Computed values

monoclinic HfO2, Pd_Hf center, M_tot = 1 μ_B at q = +1, M_tot = 0 μ_B at q = 0
functional: DD-r²SCAN
remark: such values missed their lab check
FWHM at 0 K of the luminescence from electron capture by a centre of charge +1: 0.48 eV

zinc blende Si0.5Ge0.5, Rh_Si center, chemically ordered alloy, total spin moment of 0 μ_B in the +1 charge state and 1 μ_B in the 0 charge state
functional: HISS
remark: the same atoms are lower as another defect; such values missed their lab check
FWHM at 0 K of the luminescence from electron capture by a centre of charge +1: 0.10 eV
0 K emission peak width (FWHM) for capture of a VBM hole by the 0 charge state: 0.11 eV